Computed values

Calculations on the 4-cation-layer free-standing (110) slab of α-PbO2-structured TiO2 (Pbcn) (indexed on a 4.5 × 5.5 × 4.9 Å cell, bare) with LDA on r2SCAN+rVV10 geometries (remark: not checked against measurements) yield a surface energy γ (mean of both faces) of 1.19 J m⁻² and an abs. face-to-face vacuum-level offset of 0.00 eV.